TiRhPtCu (Pmmm, No. 47) by SG4 → DOS near E_F (about ±0.2 eV) 0.215 states/eV per atom, mean carrier speed at the Fermi energy 4.012 10⁵ m/s, G_VRH 108.8 GPa, Young's modulus (Voigt–Reuss–Hill average) 282.2 GPa, isotropic Poisson ratio (VRH) 0.297, longitudinal acoustic velocity (polycrystalline average) 5.489 km/s
Rb5AgAs2 (R-3m, No. 166) by DFT (PBEsol) → unit-cell edge length a 5.922 Å, c 27.87 Å, density 4.032 g/cm^3, mean nearest-neighbour (NN) spacing 3.162 Å
Co5Cu3 (R-3m), +2.25% biaxial strain in the (0001) plane by PET-OMat-S (machine-learned potential) → strain-induced change in total energy 12.31 meV atom⁻¹, mean in-plane normal stress in the tension-positive convention 7.455 GPa
1T-NbSe2 (P-3m1, No. 164), +1.2% uniaxial strain along [11-20] by rVV10 → DOS near E_F (about ±0.2 eV) 0.660 states/eV per atom, mean carrier speed at the Fermi energy 4.182 10⁵ m/s, strain-induced change in total energy 1.089 meV atom⁻¹, uniaxial stress (tension positive) 1.215 GPa
SiSn (P63mc) by GW (G0W0 from PBE) → calculated direct band gap 0.556 eV
Mg2Ir2Ga3 (C2/m, No. 12), +1.2% biaxial strain in the (001) plane by DFT (LDA) → DOS near E_F (about ±0.2 eV) 0.383 states/eV per atom
FeMg2Al3Ga3 (P-62m, No. 189) by DFT (r2SCAN) → calculated VBM–CBM gap 0.00 eV
IrCuNi2Al4 (R-3m, No. 166) by PET-OMat-S (machine-learned potential) → mean atomic volume 12.8 Å³/atom